* solid Ca(dme)(C5H5)2, molecular crystal, space group Fdd2, 2 formula units per primitive cell: rev-vdW-DF2 mean Ca-O bond length 2.435 Å, mean Ca-C bond length 2.680 Å, shortest intermolecular C-H contact 2.59 Å, shortest intermolecular H-H contact 2.23 Å, shortest intermolecular C-C contact 3.60 Å